First-principles data

formula, case, theory, remark, result
"TiN(111), with a full layer of O in the places of the next N, and H on one O in three, carrying the product of O-H* + MoCp2H2 → O-MoH(C5H5)2* + H2", "H2 adsorbed, 0.93 nm² surface unit cell", r2SCAN+rVV10, the precursor's own reaction is doubtful; the reference surface relaxed to a lower form, "change in the cell's dipole moment on adsorption (positive if its positive end points outward) -0.03 e Å; change in work function on adsorption 0.05 eV; zero-point correction to the adsorption energy 0.07 eV; harmonic entropy of adsorption (250 °C, 1 bar) -82 J/(mol K)"
W(110) with a (2×1) array of threefold-coordinated O adatoms at a coverage of 0.5 ML, "reaction RuCp2 → C10H9Ru* + H* (by C-H scission, with the H going to the surface's O; RuCp2 = bis(cyclopentadienyl)ruthenium), 1.13 nm² surface unit cell", rev-vdW-DF2//r2SCAN+rVV10, r2SCAN+rVV10 missed its lab check on barriers, activation barrier (from the adsorbed state) 0.58 eV; transition-state energy (relative to the separated reactants) -0.04 eV